Task: estimate the HSE06 on r²SCAN+rVV10 geometries result for the Sr2TiO4 member of the Ruddlesden-Popper homologous series (biaxially strained (001) film, ε = +0.5%, space group I4/mmm) (remark: not checked against measurements).
Answer: calculated band-gap energy 3.52 eV

Task: estimate the HSE06 on r²SCAN+rVV10 geometries result for Hf0.5Zr0.5O2 (Pca2₁) ((111) film with εxx = εyy = 0% in the film plane, one Hf16Zr16O64 SQS supercell, homogeneous reversal, former spacer layers carrying the polarization afterwards and former polar layers acting as spacers) (remark: another path to the same state is lower).
Answer: calculated band-gap energy (at the transition state) 6.15 eV

Task: estimate the PBEsol result for wurtzite AlN with Mg on 8.33% of the cation sites and Hf on 8.33% of the cation sites ((0001) film at +1% biaxial strain, one quasi-random Al40Mg4Hf4N48 cell) (remark: the same calculation in HSE06 missed its lab check).
Answer: calculated band-gap energy (counting any defect levels) 2.68 eV

Q: What does HSE06 on r²SCAN+rVV10 geometries give for Ce-alloyed polar Pca2₁ Hf0.5Zr0.5O2 with Ce on 9.38% of cation sites (fully relaxed at zero stress, one Zr15Hf14Ce3O64 special quasirandom structure, uniform switching path that exchanges the polar and spacer layers) (remark: another path to the same state is lower)?
A: The calculated band-gap energy (at the transition state) is 4.08 eV.

Task: estimate the HSE06 result for wz-AlN with a cation-site Er concentration of 16.7% (0 GPa, Al40Er8N48 quasirandom supercell, single configuration) (remark: this method missed its lab check; 4f levels left out).
Answer: calculated band-gap energy (counting any defect levels) 4.73 eV

Q: What does HSE06 give for monoclinic P21/c HfO2 co-doped with Al (12.5%) and Nb (12.5%) on the cation sublattice (0 GPa, Hf24Al4Nb4O64 quasirandom supercell, single configuration) (remark: not checked against measurements)?
A: The calculated band-gap energy (counting any defect levels) is 4.58 eV.

Task: estimate the HSE06 on r²SCAN+rVV10 geometries result for Al-doped tetragonal (P42/nmc) ZrO2 with Al on 6.25% of cation sites and compensating vacancies on 1.56% of O sites (in-plane lattice fixed to the polar phase's (111) plane at +1% biaxial strain, most stable orientation of this phase, one Zr30Al2O63 special quasirandom structure) (remark: not checked against measurements).
Answer: calculated band-gap energy (counting any defect levels) 5.48 eV

Task: estimate the HSE06 on r²SCAN+rVV10 geometries result for zinc blende ZnO with Be on 25% of the cation sites (stress-free, one quasi-random Zn36Be12O48 cell) (remark: this method missed its lab check).
Answer: calculated band-gap energy (counting any defect levels) 3.26 eV

Q: What does HSE06 on r²SCAN+rVV10 geometries give for the 180° domain wall on (010) in polar orthorhombic (Pca21) Hf0.5Zr0.5O2 (with the tetragonal pattern kept and the polar layers in register, cations ordered in planes that alternate along b) (remark: not checked against measurements)?
A: The calculated band-gap energy (of a single domain, on the supercell's k-mesh) is 5.69 eV, the calculated band-gap energy (with the walls, on the supercell's k-mesh) is 5.56 eV, the upward shift of the valence band top from its single-domain position is 0.14 eV and the conduction band offset relative to a single domain is 0.01 eV.

Task: estimate the HSE06 on r²SCAN+rVV10 geometries result for Ce-alloyed polar Pca2₁ ZrO2 with Ce on 25% of cation sites (0 GPa, Zr24Ce8O64 quasirandom supercell, single configuration) (remark: not checked against measurements; the polar phase is strongly distorted).
Answer: calculated band-gap energy (counting any defect levels) 3.76 eV

Task: estimate the r²SCAN+rVV10 result for zinc blende Al0.75Sc0.25N doped with 8.33% Gd on the cation sites (0 GPa, Al32Sc12Gd4N48 quasirandom supercell, single configuration) (remark: the same calculation in HSE06 missed its lab check; 4f levels left out).
Answer: calculated band-gap energy (counting any defect levels) 3.01 eV

Q: What does r²SCAN+rVV10 give for wurtzite AlN with Ca on 8.33% of the cation sites and Zr on 8.33% of the cation sites ((0001) film at 0% biaxial strain, one quasi-random Al40Ca4Zr4N48 cell) (remark: the same calculation in HSE06 missed its lab check)?
A: The calculated band-gap energy (counting any defect levels) is 2.63 eV.